First-principles data

Task: estimate the PET-MAD-S 1.6 (machine-learned potential) result for ordered W$_{0.5}$Mo$_{0.5}$Si$_2$ (C2/m, #12).
Answer: volume 13.3 Å³ per atom